Simulation summary

formula  space group  system  method  result
spinel CoCr$_2$O$_4$  Fd$\bar{3}$m  neutral V$_\text{O}$, 28 atoms/cell  r2SCAN meta-GGA  average outward movement of the atoms coordinating the defect site -0.065 Å; largest displacement magnitude among host-lattice atoms 0.172 Å
Ge2 S1 Se1  Pmc2$_1$  nanosheet, layer count 2  rev-vdW-DF2  avg. NN distance r$_{NN}$ 2.480 Å; vertical distance between the top and bottom atoms 7.998 Å; average interlayer distance d 5.375 Å
Nb1 Si6 W2  C222  neutral Si$_\text{W}$, 36 atoms/cell  DFT (PBEsol)  density of states within about 0.4 eV of the Fermi energy 0.313 states/eV per atom
FeB-type TiB(001) slab  -  t$_{film}$ = 4.5 Å  PET-OMAD-S (machine-learned potential)  E$_{surf}$ 3.0 J m-2